Computed values

According to r2SCAN, sulfur-site bromine in ordered MgS0.25Te0.75 (space group Pmn2_1, no. 31) (1/4 substitution) has a calculated widest band gap in the vicinity of the Fermi level of 2.962 eV and a calculated HOMO-LUMO energy gap ΔEHL of 0.000 eV.

According to r2SCAN, a neutral O vacancy (next to 1 Co and 1 Ge) in Ba2CoGe2O7 (space group P-421m) (24-atom cell, from the pure elements) has a defect formation enthalpy ΔHf of 3.96 eV.

According to r2SCAN, Be3SeTe5Zn3 (space group P3m1, no. 156) has a unit-cell parameter a of 4.100 Å and a lattice parameter c of 20.32 Å.

According to MACE-MPA-0 (machine-learned potential), vanadium-site tungsten (site 1 of 2) in Sb2Se4V (space group P-1, no. 2) (1/4 substitution) (remark: doubtful: it includes the strain energy of another functional's geometry) has a substitutional energy of 2.38 eV.

According to PET-OMat-S (machine-learned potential), Fe2GeMn (space group F-43m, no. 216) has a longitudinal wave velocity of the polycrystalline aggregate of 4.072 km/s, a shear sound speed (polycrystalline) of 2.404 km/s and a Debye temperature ΘD from the average sound velocity of 348.6 K.

At the r2SCAN level, GaIn3K4S8 (space group P1, no. 1) shows a formation enthalpy of -1.14 eV/atom.

According to r²SCAN+rVV10, NiRhF6 (space group P312) has a highest spin moment of any atom of 1.808 μ_B.

According to N12, the (100) facet of CuPdSr3 (space group P2_1/m, no. 11) (thickness t = 14.1 Å) has an electronic DOS in a window of about ±0.2 eV centered on the Fermi energy of 0.519 states/eV per atom.

At the PBEsol level, iron-site niobium in L21 Co2FeSi (1/8 substitution) shows an electronic DOS in a window of about ±0.4 eV centered on the Fermi energy of 1.143 states/eV per atom, a net magnetic moment of the simulation cell (spin only) of 37.39 μ_B and a highest spin moment of any atom of 2.683 μ_B.

According to PBEsol, the (101) facet of CuNi5 (space group P4/mmm, no. 123) (thickness t = 4.8 Å) has a surface energy of 2.56 J/m2.

According to HSE06, GaHf5Mn4 (space group P4/mmm, no. 123) has an electronic DOS in a window of about ±0.2 eV centered on the Fermi energy of 0.424 states/eV per atom, a spin polarization around the Fermi energy of -27.74 % and a highest spin moment of any atom of 4.091 μ_B.

According to LDA, Al2CoRu2 (space group I4/mmm, no. 139) has a net magnetization of 0.48 Bohr magnetons per atom.

According to MACE-MPA-0 (machine-learned potential), HgMgSe2Te2Zn2 (space group Pm, no. 6) has a formation enthalpy of -0.58 eV/atom.

According to HSE06, the (11-20) facet of AuBiSn (space group P3m1, no. 156) (thickness t = 6.3 Å) has a work function Φ of 4.36 eV.

At the PET-OMat-S (machine-learned potential) level, a neutral rubidium self-interstitial in CaCl2I2Rb2 (space group I4/mmm, no. 139) (vs. pure elements, 35 atoms/cell) shows a defect formation enthalpy ΔHf of 0.15 eV.

According to r2SCAN, copper-site antimony in Cu2SiTe4 (space group P-42m, no. 111) (1/8 substitution) has a lattice parameter c of 5.578 Å, an average distance from the impurity site to the 4 nearest atoms of 2.881 Å and a ΔV_atom/V_atom of 2.754 %.

At the HSE06 level, tellurium-site sulfur in CsHgNaTe2 (space group C2/m, no. 12) (1/12 substitution) shows a calculated widest band gap in the vicinity of the Fermi level of 2.475 eV and a calculated HOMO-LUMO energy gap ΔEHL of 2.475 eV.

According to PBE0, sulfur-site phosphorus (next to 2 Sn and 1 Ti) in S8Sn3Ti (space group R-3m, no. 166) (1/16 substitution) has a calculated widest band gap in the vicinity of the Fermi level of 1.757 eV, a calculated HOMO-LUMO energy gap ΔEHL of 1.757 eV, a net magnetic moment of the simulation cell (spin only) of 1 μ_B and a highest spin moment of any atom of 0.339 μ_B.

According to PBEsol, ZrCo2P2 (space group I4/mmm) has a c13 of 156.7 GPa, a c33 of 358.2 GPa, a c44 of 106.0 GPa, a highest spin moment of any atom of 0.494 μ_B, a polycrystalline Poisson's ratio ν (Hill average) of 0.279 and a longitudinal wave velocity of the polycrystalline aggregate of 7.093 km/s.

According to r2SCAN, arsenic-site nitrogen (6-fold site) in tungsten diarsenide (space group C2/m, no. 12) (1/24 substitution) has a unit-cell parameter a of 9.088 Å, a lattice parameter b of 3.329 Å, a lattice parameter c of 7.728 Å, an average distance from the impurity site to the 6 nearest atoms of 2.526 Å and a ΔV_atom/V_atom of -0.474 %.

According to PBEsol+DMFT, the (010) surface of BaFeN3 (space group C2/m) (6.6 Å film) has a largest persistent d-electron local moment in the paramagnet of 1.584 μ_B, a highest instantaneous on-site magnetic moment of the d electrons of 2.292 μ_B and a quasi-particle mass in units of the bare band mass of 3.094.

According to r2SCAN, the (010) facet of cobalt pyrophosphate (space group P2_1/c, no. 14) (thickness t = 14.5 Å) (remark: not the ground state) has a VBM depth below vacuum of 6.18 eV.

At the rVV10 level, CoPd2PtSe6 (space group R-3, no. 148) shows an electronic DOS in a window of about ±0.4 eV centered on the Fermi energy of 0.586 states/eV per atom.

According to MACE-MPA-0 (machine-learned potential), the (101) facet of In5SrY4 (space group P4/mmm, no. 123) (thickness t = 11.1 Å) has a surface energy of 0.96 J/m2.

According to rVV10, a neutral tellurium-on-selenium antisite (site 2 of 3) in Ga2In2Se3Te (space group Cm, no. 8) (vs. pure elements, 48 atoms/cell) has a defect formation enthalpy ΔHf of 0.56 eV.

According to WC, the (111) facet of L12 Fe3Ni (thickness t = 8.0 Å) (remark: doubtful: it includes the strain energy of another functional's geometry) has a surface energy of 2.60 J/m2.

According to N12, a neutral In vacancy (site 4 of 4) in In4Ga4As7Sb (space group Pm) (32-atom cell, from the pure elements) (remark: doubtful: it includes the strain energy of another functional's geometry) has a defect formation enthalpy ΔHf of 2.91 eV.

According to PBEsol, the (0001) facet of Co3Fe2 (space group R-3m, no. 166) (thickness t = 8.1 Å) has an average nearest-neighbor distance ⟨dNN⟩ of 2.327 Å, a film thickness (nucleus to nucleus) of 6.918 Å and a shortest interatomic contact of 2.250 Å.

According to HSE06, the (100) surface of LaPt2Ge (space group Cmcm) (10.2 Å film) (remark: doubtful: it includes the strain energy of another functional's geometry) has a surface energy of 1.12 J/m2.

According to evGW@r²SCAN, zirconium-site tin in GeO5SrZr (space group C2/c, no. 15) (1/4 substitution) has a calculated widest band gap in the vicinity of the Fermi level of 6.530 eV and a calculated HOMO-LUMO energy gap ΔEHL of 6.530 eV.

According to PBEsol, the (001) facet of FO3SeY (space group P2_1/c, no. 14) (thickness t = 7.0 Å) has an electron affinity χ of 2.14 eV.

At the LDA level, H6KLiNaRh (space group F-43m, no. 216) shows an isotropic shear modulus μ (Hill approximation) of 26.67 GPa, an E_VRH of 65.75 GPa, a Γ-point frequency of the computational cell's topmost phonon branch of 1913 cm⁻¹, a mixing energy relative to Na2LiRhH6 and K2LiRhH6 in the Fm-3m structure of 13.85 meV atom⁻¹, a polycrystalline Poisson's ratio ν (Hill average) of 0.233 and a longitudinal wave velocity of the polycrystalline aggregate of 5.111 km/s.